First-principles data

[PBEsol] CrCu3Te3Se [R3m]: bulk modulus = 33 GPa
[HSE06] intermetallic NbCuNi6 [Cmmm]: bulk modulus = 205 GPa
[PBEsol] NaKTe [F-43m]: bulk modulus = 17 GPa
[HSE06] intermetallic Ir2CuAl [Fm-3m]: bulk modulus = 251 GPa
[PBEsol] titanium vanadium aluminum carbide (Ti2VAlC2) [P3m1]: bulk modulus = 178 GPa
[PET-MAD-S 1.6 (machine-learned potential)] tungsten molybdenum silicide (W2MoSi) [Ama2]: bulk modulus = 246 GPa
[PBEsol] lithium lanthanum aluminum oxide (Li2LaAlO4) [I-42m]: bulk modulus = 123 GPa
[PET-OMat-S (machine-learned potential)] Au2Ga2Sn [P-3m1]: bulk modulus = 64 GPa
[HSE06] intermetallic Ca2AgPt3 [R-3m]: bulk modulus = 116 GPa
[PET-OMAD-S (machine-learned potential)] BeCuAuSiSe4 [I-4]: bulk modulus = 73 GPa
[PET-OMAD-S (machine-learned potential)] Al2B3P5 [Imm2]: bulk modulus = 118 GPa
[SevenNet-l3i5 (machine-learned potential)] Li2Ga2SeTe3 [C2]: bulk modulus = 28 GPa
[PBEsol] lead cadmium tin selenide (PbCdSnSe3) [P3m1]: bulk modulus = 60 GPa
[rVV10] Pb3Zn3Te4Se2 [P1]: bulk modulus = 24 GPa
[PBEsol] K2Ca2IBr5 [Amm2]: bulk modulus = 19 GPa
[PBEsol] Rb2PdClF2Br [Amm2]: bulk modulus = 17 GPa
[PET-OMat-S (machine-learned potential)] Ga7P4Sb3 [R3m]: bulk modulus = 57 GPa
[PBEsol] Mg2ZnCd3S2Se4 [P1]: bulk modulus = 55 GPa
[PBEsol] calcium strontium tantalum oxide (Ca3SrTa2O9) [P63/m]: bulk modulus = 100 GPa
[GFN1-xTB (tight binding)] Al3GaPAs2Sb [P1]: bulk modulus = 65 GPa
[PBE0] ZnGa2Te2Se2 [C2]: bulk modulus = 37 GPa
[PET-OMAD-S (machine-learned potential)] intermetallic Y3CuGa2Al3 [P-62m]: bulk modulus = 79 GPa
[PBEsol] lithium gallium aluminum selenide (Li2GaAlSe4) [I-42m]: bulk modulus = 42 GPa
[r²SCAN] LuSc3N4 [P4/mmm]: bulk modulus = 203 GPa